We ran r2SCAN meta-GGA on the (0001) surface of hexagonal CaB2O4 (calcium metaborate) in P6_3 and found that its surface energy is 1.16 J/m².